crystal; method; remark; d_TS(Sc-C), breaking bond [Å]; transition-state imaginary-mode wavenumber with immobile slab atoms, sign dropped [cm⁻¹]; net QTAIM charge on the adsorbate in the transition state [e]; zero-point energy correction to the forward activation energy [eV]
the reaction Sc(MeCp)2* → Sc(MeCp)* + (MeCp)* on Sc/Si-terminated ScSi(010) (axes c < a < b); rev-vdW-DF2; "a much lower path may exist; DFT didn't follow the whole path"; 2.48; 68; -0.27; 0.01